DFT results

Compound	Symmetry	Theory	Volume [Å³ per atom]
TiNbSi4	F222	PBE	14.4
ordered Hf2ZrAl0.5Ga0.5	Pmm2	LDA	19.5
zinc silicon phosphide	P3m1	PBE	19.6
MgZnO2	P4/mmm	PBEsol	9.6